* Cu$_{2}$Si$_{2}$O$_{5}$ (space group P2/c, monoclinic): a learned potential, on a structure that the potential relaxed and DFT didn't mean atomic volume of the structure optimised with a machine-learned potential and not with DFT 14.61 Å3/atom, MLIP formation energy (MLIP-relaxed structure, no DFT relaxation) -2.263 eV/atom, MLIP energy above competing phases (MLIP-relaxed structure, no DFT relaxation) 48 meV atom⁻¹